## Ti10Ge3Si3 (Amm2, No. 38), Ga(Si) center (site 2 of 2), 1/6 substitution
PBEsol results
density of states within about 0.4 eV of the Fermi energy: 0.711 states/eV per atom

## GaCr4Nb (F-43m, No. 216), Sn(Ga) center, 1/4 substitution
r2SCAN results
density of states within about 0.4 eV of the Fermi energy: 0.565 states/eV per atom

## Pt12FeHf3 (P4/mmm, No. 123)
r2SCAN results
density of states within about 0.4 eV of the Fermi energy: 0.388 states/eV per atom
spin polarization ratio near the Fermi energy: -24.28 %
maximum atom-resolved spin moment: 3.706 μ_B

## Hf2AsP (R-3m), W substituting for Hf, 1 in 32
r²SCAN+SOC results
density of states within about 0.4 eV of the Fermi energy: 0.377 states/eV per atom

## NbSe2 (P63/mmc, No. 194), N(Se) center (site 1 of 2), doped with 12.5% nitrogen
r²SCAN+D3(BJ) results
density of states within about 0.4 eV of the Fermi energy: 0.485 states/eV per atom

## Nb3AsTe3 (P63/m, No. 176)
PBEsol results
density of states within about 0.4 eV of the Fermi energy: 0.436 states/eV per atom

## A15 SnNb3 (Pm-3n, No. 223), Ti(Nb) center, 1/24 substitution
N12 results
remark: doubtful: the cells may differ in a second way, such as a distortion that only some of them made, so their differences needn't come from the stated change
density of states within about 0.4 eV of the Fermi energy: 1.183 states/eV per atom

## TiZnGa (P-6m2), neutral Ga-on-Zn antisite, 36-atom cell
PBEsol results
density of states within about 0.4 eV of the Fermi energy: 0.481 states/eV per atom